* gaseous Y(OEt)3, name: triethoxoyttrium: ωB97M-V//ωB97X-D3(BJ) Y-centred 5s character of the orbital holding the additional electron in the structurally relaxed anion 45 %, Y-centred 4d character of the orbital holding the additional electron in the structurally relaxed anion 18 %, proportion of the added electron's orbital lying outside the occupied shells of the free atoms at the optimized anion geometry 34 %, root-mean-square radius of the excess electron's orbital at the optimized anion geometry 2.8 angstrom